When a surface W atom (bonded to 10 W, and to Cl and Ti of the adsorbate; level with the adsorbate-free surface's top heavy atom; one of 4 alike) beside reacted TiCl4 (split into Cl2Ti (on W) and 2 × Cl (on W)) on bare W(110) (coverage 0.88 per nm²) is calculated with r²SCAN ΔSCF on r²SCAN+rVV10 geometries (remark: its lab check passed, but had no case like this; other products may be lower), the W 4f7/2 BE (vs. EF, one-point calibration to experiment) is 31.10 eV, the binding energy offset of the tungsten 4f7/2 photoemission peak from the substrate's own peak is -0.29 eV, the W 4f7/2 XPS shift due to initial-state effects, measured from the substrate's own peak is -0.18 eV and the final-state contribution to the W 4f7/2 core-level shift relative to the substrate peak is -0.11 eV.